First-principles data

vanadium rhodium silicide (V$_5$RhSi$_2$) (No. 115)
functional: LDA
DOS near E$_F$ (about ±0.4 eV): 0.688 states/eV per atom

SrSn$_3$ intermetallic (No. 166)
functional: r2SCAN
remark: doubtful: the cells may differ in a second way, such as a distortion that only some of them made, so their differences needn't come from the stated change
DOS near E$_F$ (about ±0.4 eV): 0.386 states/eV per atom

Y$_2$PoTe (No. 123)
functional: r2SCAN
DOS near E$_F$ (about ±0.4 eV): 0.579 states/eV per atom
YPo–YTe mixing energy (Fm$\bar{3}$m endmembers as reference): 9.948 meV per atom

iron palladium oxide (FePd$_2$O$_6$), cobalt on the palladium site (CoPd) in a sheet, on 1 of 8 sublattice sites
functional: r2SCAN+rVV10
remark: doubtful: the cells may be in different spin or electronic states, so their differences needn't come from the stated change
DOS near E$_F$ (about ±0.4 eV): 0.221 states/eV per atom
spin polarisation in the vicinity of the Fermi level: -91.42 %
total magnetic moment per cell: 9 μ_B
largest atomic spin magnetic moment: 2.225 μ_B

ScPd$_2$Cu intermetallic (No. 123), zinc on the palladium site (ZnPd), on 1 of 16 sublattice sites
functional: r2SCAN+D3(BJ)-ATM
DOS near E$_F$ (about ±0.4 eV): 0.454 states/eV per atom

gold indium antimonide (Au$_2$In$_3$Sb) (No. 115)
functional: M06-SX
DOS near E$_F$ (about ±0.4 eV): 0.277 states/eV per atom

titanium nitride (Ti$_4$N$_5$) (No. 87)
functional: HSE03
DOS near E$_F$ (about ±0.4 eV): 0.208 states/eV per atom

Sc4PdZnAl2 (R-3m), neutral Sc-on-Zn antisite, 32-atom cell
functional: HSE06
DOS near E$_F$ (about ±0.4 eV): 0.555 states/eV per atom

L12 Ni$_3$Ge
functional: BEEF-vdW
DOS near E$_F$ (about ±0.4 eV): 0.685 states/eV per atom

Pt$_2$Al$_3$ intermetallic (No. 164)
functional: HISS
DOS near E$_F$ (about ±0.4 eV): 0.156 states/eV per atom

Pt$_8$Al$_{21}$ intermetallic (No. 88)
functional: optB88-vdW
DOS near E$_F$ (about ±0.4 eV): 0.208 states/eV per atom

TiW6 (R-3m), neutral W-on-Ti antisite, 28-atom cell
functional: vdW-DF3-opt2
DOS near E$_F$ (about ±0.4 eV): 0.431 states/eV per atom

YFe4As2 (P42/mnm), Si substituting for As, 1 in 8
functional: r2SCAN
DOS near E$_F$ (about ±0.4 eV): 0.485 states/eV per atom
spin polarisation in the vicinity of the Fermi level: -49.00 %
largest atomic spin magnetic moment: 2.850 μ_B

V$_4$ZnC$_2$S (No. 187), neutral zinc vacancy (Vac$_{Zn}$), 32-atom supercell
functional: HSE06
DOS near E$_F$ (about ±0.4 eV): 0.455 states/eV per atom

MgScGa6 (P4/mmm), Ge substituting for Ga (site 1 of 2), 1 in 24
functional: HSE03
DOS near E$_F$ (about ±0.4 eV): 0.353 states/eV per atom

zirconium cobalt germanide (Zr$_4$Co$_7$Ge$_6$) (No. 229), indium on the zirconium site (InZr), on 1 of 8 sublattice sites
functional: MS1
DOS near E$_F$ (about ±0.4 eV): 0.535 states/eV per atom

ScRuGa$_5$ intermetallic (No. 123), tantalum on the scandium site (TaSc), on 1 of 4 sublattice sites
functional: v2-sregTM
DOS near E$_F$ (about ±0.4 eV): 0.369 states/eV per atom

ZrIn$_3$ intermetallic (No. 139), neutral zirconium vacancy (VZr), 36-atom supercell
functional: PBEsol
DOS near E$_F$ (about ±0.4 eV): 0.411 states/eV per atom

zirconium niobium vanadium nitride (ZrNb$_2$VN$_4$) (No. 25)
functional: r2SCAN
DOS near E$_F$ (about ±0.4 eV): 0.391 states/eV per atom

PdNb2Te6, Mo substituting for Nb in a sheet, 1 in 6
functional: PBEsol
DOS near E$_F$ (about ±0.4 eV): 0.353 states/eV per atom

Sr3InO (Pm-3m)
functional: HSEsol
remark: doubtful: the cells may be in different spin or electronic states, so their differences needn't come from the stated change
DOS near E$_F$ (about ±0.4 eV): 0.562 states/eV per atom

FePd$_3$ intermetallic (No. 194), ruthenium on the iron site (RuFe), on 1 of 6 sublattice sites
functional: PBEsol
DOS near E$_F$ (about ±0.4 eV): 0.970 states/eV per atom
spin polarisation in the vicinity of the Fermi level: -30.84 %
total magnetic moment per cell: 23.59 μ_B
largest atomic spin magnetic moment: 3.333 μ_B

Sc$_3$IrGa$_3$ intermetallic (No. 12)
functional: HSE06
DOS near E$_F$ (about ±0.4 eV): 0.468 states/eV per atom

Ti$_4$SiC$_2$As (No. 187), neutral interstitial silicon (Si$_{i}$), 32-atom supercell
functional: mBEEF
DOS near E$_F$ (about ±0.4 eV): 0.442 states/eV per atom

ScPtZn intermetallic (No. 63), neutral boron at an interstitial site (B$_{i}$), 36-atom supercell
functional: PBEsol
DOS near E$_F$ (about ±0.4 eV): 0.493 states/eV per atom

auricupride (AuCu$_3$)
functional: r2SCAN
DOS near E$_F$ (about ±0.4 eV): 0.270 states/eV per atom

manganese copper telluride (MnCu$_3$Te$_4$) (No. 215)
functional: PBEsol
DOS near E$_F$ (about ±0.4 eV): 0.562 states/eV per atom
spin polarisation in the vicinity of the Fermi level: 27.40 %
largest atomic spin magnetic moment: 2.880 μ_B
MAE (positive for easy axis): 0.000 meV per atom
volumetric magnetocrystalline anisotropy K$_{mc}$ (positive for easy axis, negative for easy plane): 0.000 MJ/m³
M$_{orb}$ for the most magnetic atomic species: 0.088 μ_B

zeta′-Au$_5$Sn, yttrium on the gold site (YAu) (next to 10 Au and 2 Sn), on 1 of 20 sublattice sites
functional: r2SCAN
DOS near E$_F$ (about ±0.4 eV): 0.303 states/eV per atom

SrHgPb intermetallic (No. 36), tantalum on the strontium site (TaSr), on 1 of 8 sublattice sites
functional: rev-vdW-DF2
DOS near E$_F$ (about ±0.4 eV): 0.442 states/eV per atom

Cr3MnGa2 (P4mm), Al substituting for Ga (next to 6 Cr, 4 Ga and 4 Mn), 1 in 8
functional: r2SCAN
DOS near E$_F$ (about ±0.4 eV): 0.716 states/eV per atom

YZn$_4$In intermetallic (No. 65)
functional: PBEsol
DOS near E$_F$ (about ±0.4 eV): 0.375 states/eV per atom

Ta$_2$Rh$_5$Ni intermetallic (No. 55), platinum on the nickel site (PtNi), on 1 of 4 sublattice sites
functional: LDA
DOS near E$_F$ (about ±0.4 eV): 0.641 states/eV per atom